| Crystal | Space group | Functional | Volumetric mass density [g/cm^3] | Energy above the convex hull of competing phases [meV/atom] | Cohesive energy [eV per atom] |
|---|---|---|---|---|---|
| Th2PON | Amm2 | r2SCAN | 8.58 | 118 | 7.04 |